Calculations on Br in Immm, #71 with rVV10 (remark: doubtful) yield an energy relative to the Cmce structure of 112.0 meV/atom.